Calculated properties

Cs2KNaTe2 (Ibam)
functional: r2SCAN+rVV10
conduction-band effective mass: 0.27 mₑ

La3CI5 (P-1, #2)
functional: r2SCAN+rVV10
conduction-band effective mass: 1.50 mₑ

HgSH (P21/c, #14)
functional: r2SCAN+rVV10
conduction-band effective mass: 0.51 mₑ

MoCrAcO6 (P312, #149)
functional: r2SCAN+U
conduction-band effective mass: 2.50 mₑ

GeSi (P-6m2)
functional: r2SCAN
conduction-band effective mass: 0.38 mₑ

TlNF (P21/c, #14)
functional: r2SCAN+rVV10
conduction-band effective mass: 1.50 mₑ

C6H2Cl3NO2 (P-1)
functional: r2SCAN+rVV10
conduction-band effective mass: 23.00 mₑ

CsMgAsO4·6H2O (F-43m, #216)
functional: r2SCAN
conduction-band effective mass: 0.52 mₑ